DFT results

According to r2SCAN meta-GGA, Ir2VTa (P4/mmm, tetragonal) (P4/mmm order with 100% unlike pairs) (remark: doubtful) has a relative energy vs. the P4/mmm ordering with 0% heteroatomic pairs of -0.209 meV atom⁻¹.